Computed values

According to PBEsol, GaBNAs (R3m) has a cell length a of 3.288 Å, a unit cell dimension c of 16.30 Å, a mass per unit volume of 5.533 g/cm^3 and an average distance from each atom to its closest neighbor of 1.793 Å. According to PBE, monoclinic Cd2STe (Cm) has a cell length a of 16.40 Å, a b lattice parameter of 4.448 Å, a unit cell dimension c of 7.677 Å, a mass per unit volume of 5.154 g/cm^3, an average distance from each atom to its closest neighbor of 2.658 Å and a β (conventional cell) of 117.8 deg. At the PBEsol level, trigonal ZnMgO2 (P3m1) ((0001) plane strained biaxially by -2.25%) shows a cell length a of 3.194 Å, a unit cell dimension c of 5.253 Å, a mass per unit volume of 4.354 g/cm^3, an average distance from each atom to its closest neighbor of 1.957 Å, a minimum first-shell distance around O of 1.945 Å and a longest O–neighbour distance in the first coordination sphere of 1.975 Å. According to PBE, HfZrCN (P3m1) has a cell length a of 3.216 Å, a unit cell dimension c of 5.538 Å, a mass per unit volume of 9.903 g/cm^3 and an average distance from each atom to its closest neighbor of 2.303 Å. At the PBEsol level, cubic Ti2EuSrO6 (Fm-3m) (at 12 GPa) shows a cell length a of 7.630 Å, a mass per unit volume of 6.450 g/cm^3 and an average distance from each atom to its closest neighbor of 2.065 Å. According to PBEsol, In2GaAlSb4 (P3m1) (+2.4% biaxial strain in the (0001) plane) has a cell length a of 4.571 Å, a unit cell dimension c of 14.52 Å, a mass per unit volume of 5.141 g/cm^3, an average distance from each atom to its closest neighbor of 2.739 Å, a minimum first-shell distance around Ga of 2.669 Å and a longest Ga–neighbour distance in the first coordination sphere of 2.750 Å. According to PBEsol, orthorhombic TiZrHf2O8 (Amm2) has a cell length a of 3.529 Å, a b lattice parameter of 7.040 Å, a unit cell dimension c of 10.34 Å, a mass per unit volume of 8.069 g/cm^3 and an average distance from each atom to its closest neighbor of 1.999 Å. At the PBEsol level, rhombohedral aluminium carbide (R-3m) ((11-20) plane strained biaxially by +1.5%) shows a cell length a of 3.370 Å, a unit cell dimension c of 25.36 Å, a mass per unit volume of 2.908 g/cm^3, an average distance from each atom to its closest neighbor of 1.980 Å, a minimum first-shell distance around C of 1.942 Å and a longest C–neighbour distance in the first coordination sphere of 2.214 Å. As measured, unstrained Al4C3 (D7_1, R-3m) has a = 3.338, c = 25.117 Å. As measured, unstrained Al4C3 (hexagonal, R-3m) has a density of 2.95 g/cm³ (298 K).